DFT results

| crystal | system | functional | remark | result |
|---|---|---|---|---|
| In in place of Si at the interface of NiSi(001) on Si(001) | 1.12×10¹⁴ per cm² | r2SCAN meta-GGA | the contact is strongly strained; an idealized interface; this method failed its lab check | segregation energy relative to bulk silicon -1.49 eV; segregation energy from bulk NiSi -1.00 eV; energy to move the dopant from the silicon interior to the NiSi interior -0.49 eV |
| orthorhombic GeSe(001)/monoclinic LaTaO4(001) heterostructure | - | r²SCAN+rVV10 with HSE06 band edges | - | E_v(GeSe) - E_v(LaTaO4) 3.13 eV; E_c(GeSe) - E_c(LaTaO4) -0.54 eV |
| hexagonal Co(0001) covered by delafossite PtCoO2(0001) | - | r²SCAN+rVV10 | - | ideal work of separation (W_sep) 5.71 J/m^2; minimum atom–atom distance between film and substrate 2.38 Å; contact potential V_c 0.05 eV |
| monoclinic HfO2(11-1) covered by hexagonal WC(10-10) | - | r²SCAN+rVV10 | this method failed a lab check: work of separation | ideal work of separation (W_sep) 1.25 J/m^2 |